[r2SCAN+U] Rb2NiFeO4 in C2: formation energy = -1.48 eV atom⁻¹
[DFT-r2SCAN] MnNi₂Zn₂ in P2/m: formation energy = -0.20 eV atom⁻¹
[DFT-r2SCAN] Cs₄TcAg₃P₄ in P4̄3m: formation energy = -0.18 eV atom⁻¹
[DFT-r2SCAN] Ni₂CoSe₄ in C2/m: formation energy = -0.31 eV atom⁻¹
[r2SCAN+U] Ni₃F₁₀ in P1̄: formation energy = -1.66 eV atom⁻¹
[r2SCAN+rVV10] MgI₂ in Cmce: formation energy = -1.22 eV atom⁻¹ [measured: MgI2 (trigonal, P-3m1): formation enthalpy -364 kJ/mol]
[r2SCAN+D4] cinnabar-type HgSe: formation energy = -0.26 eV atom⁻¹ [measured: HgSe (α, F-43m): formation enthalpy -57.011 kJ/mol (298 K)]
[r2SCAN+rVV10] CsNiBr3 in Pm-3m: formation energy = -1.21 eV atom⁻¹
[r2SCANh] sulvanite-type Cu3TaSe4 in P-43m: formation energy = -0.66 eV atom⁻¹
[r2SCAN+U+rVV10] MnSiO₃ in R3̄: formation energy = -2.60 eV atom⁻¹ [measured: MnSiO3 (P-1): formation enthalpy -301.3 kcal/mol, or -2.613 eV/atom (298 K)]
[r2SCAN+U] Li₄MnCr₃O₈ in C2/m: formation energy = -2.34 eV atom⁻¹
[optB86b-vdW] SnP₂S₆ in R3: formation energy = -0.30 eV atom⁻¹